First-principles data

Calculations on the reaction Ti-O + H2O → Ti-OH + H-O of one molecule with one Ti-O bond in amorphous-phase SrTiO3 (at one 1.96 Å bond picked for a low product, with the attacked Ti bonded to 5 O, and the leaving O to 2 Ti and 1 Sr at angles of 103° and 121° to the bond, with the molecule beside it, before it reacts) with r2SCAN+rVV10 (remark: a learned potential made the glass; other bonds change too) yield a Ti(attacked)–O(leaving) distance of 1.99 angstrom, a Ti–O distance (attacked atom to the molecule's O) of 2.50 angstrom, a distance between the attacking molecule's oxygen and the transferring hydrogen of 0.98 angstrom and a leaving O–transferred H separation of 2.39 angstrom. With r2SCAN+rVV10, we obtain for the reaction Ti-O + NH3 → Ti-NH2 + H-O of one molecule with one Ti-O bond in amorphous-phase TiO2 (unreacted molecule adjacent to a 1.92 Å bond picked for a low-energy TS, target Ti 5-fold coordinated by O, leaving O 3-fold by Ti at 105° and 114° to the bond) (remark: a learned potential made the glass; other bonds change too) a Ti(attacked)–O(leaving) distance of 1.93 angstrom, a Ti–N distance (attacked atom to the molecule's N) of 2.97 angstrom, a distance between the attacking molecule's nitrogen and the transferring hydrogen of 1.02 angstrom and a leaving O–transferred H separation of 1.92 angstrom. Calculations on the reaction Ti-O + H2O → Ti-OH + H-O of one molecule with one Ti-O bond in amorphous-phase TiSi2O6 (at one 1.8 Å bond picked as typical, with the attacked Ti bonded to 5 O, and the leaving O to 1 Si and 1 Ti at an angle of 123° to the bond, at the transition state) with r2SCAN+rVV10 (remark: a learned potential made the glass; the attacked bond doesn't fully break; a higher saddle may lie on the way) yield a Ti(attacked)–O(leaving) distance of 2.14 angstrom, a Ti–O distance (attacked atom to the molecule's O) of 1.93 angstrom, a distance between the attacking molecule's oxygen and the transferring hydrogen of 1.66 angstrom and a leaving O–transferred H separation of 1.00 angstrom.